Simulation summary

Task: estimate the PET-OMat-S (machine-learned potential) result for In2GaB7N10 (#1).
Answer: volume 8.0 A^3/atom

Q: What does r2SCAN0 give for Mo4S6TeSe (#1) (remark: doubtful: it includes the strain energy of another functional's geometry)?
A: The energy of mixing ΔE_mix (reference states: Mo2S3Te and Mo2S3Se, both in space group Cm) is -0.264 meV atom⁻¹.

Q: What does PBEsol+DMFT give for Mg2FeGa3 (#194)?
A: The maximum PM-phase persistent d-shell moment is 0.930 Bohr magnetons and the highest instantaneous on-site magnetic moment of the d electrons is 1.941 Bohr magnetons.

Q: What does DFT (PBEsol) give for CuNiO2 (#12) (remark: doubtful: it relaxed to a cell whose proportions differ from the given one's by over 8%)?
A: The net magnetic moment μ is 0.24 Bohr magnetons per atom.